Computed values

HfY4N5 (space group Immm) by LDA (remark: 100% if the elements aren't told apart) → percentage of total facet area from the dominant form in the equilibrium morphology 66 %
Ca4SiP4 (space group P-43n) by HSE06 → calculated Eg^dir 1.93 eV
PaNBr (space group R-3m), (0001) surface by r²SCAN+rVV10 → electron affinity χ from a semilocal functional 3.86 eV, depth of the valence band maximum below the vacuum level in semilocal DFT 4.30 eV
Sc5Bi4Se (space group R-3m) by r²SCAN+rVV10 → B0 69 GPa